Bi4Sb2STe8 in C2/m; rVV10; E_form: -0.22 eV atom⁻¹
Sr3SiS in P3m1, pressure: 1 GPa; GGA-PBEsol; ΔV/V: -6.277 %
Mo2ReS5Se, two-dimensional (2D) nanosheet, uniaxial strain εxx = -1%, x ∥ shortest lattice vector; GGA-PBEsol; resulting in-plane strain in the transverse direction: 0.182 %
ordered Sc0.5In0.5N in P3m1, +1.2% biaxial strain parallel to (0001); GGA-PBE; cell length a: 3.608 Å; lattice parameter c: 5.476 Å; density ρ: 5.051 g/cm³; average nearest-neighbor distance ⟨dNN⟩: 2.138 Å; shortest bond length from Sc to its first coordination sphere: 2.113 Å; distance from Sc to its farthest first-shell neighbor: 2.141 Å
double perovskite Ba2LiOsO6; TPSS; calculated band-gap energy: 0.00 eV
HfMoO5 in I4mm; GGA-PBEsol; average volume per atom: 19.1 Å³/atom
HfSSe, two-dimensional (2D) nanosheet, +2.4% in-plane biaxial strain; PW91; calculated smallest direct gap: 1.669 eV
Ta2W2Se5Te3 in P3m1; optB88-vdW (remark: doubtful: the average over energy may be far from the value at the Fermi level itself, and can even change the other way); electronic DOS in a window of about ±0.4 eV centered on the Fermi energy: 0.413 states/eV per atom
AgH4SbO4 in P2/m; vdW-DF2; electron effective mass m*: 0.62 m_e
TaVN2 in P3m1; optB88-vdW; average volume per atom: 11.5 Å³/atom
Zn3Sb2 in P42/nmc; PET-OMat-S (machine-learned potential) (remark: without LO-TO splitting); highest optical phonon frequency at Γ: 187 cm⁻¹
Ag5CuSn2 in Pmm2, -3% (010) biaxial strain, out-of-plane dimension fixed; vdW-DF-cx; electronic DOS in a window of about ±0.2 eV centered on the Fermi energy: 0.255 states/eV per atom; ⟨σ∥⟩ (tension positive): -8.369 GPa
YPbPS in P4/mmm, +2.4% biaxial strain parallel to (001); GGA-PBE; out-of-plane strain ε⊥ for the (001) orientation: -0.631 %
WTiO4 in Cmmm; GGA-PBE (remark: doubtful: it includes the strain energy of another functional's geometry); E_form: -2.39 eV atom⁻¹
zinc-blende SnC; vdW-DF-C09; average volume per atom: 16.5 Å³/atom
Na2PtCrF7 in Cc; PBE+U; total magnetic moment per atom: 0.46 μ_B/atom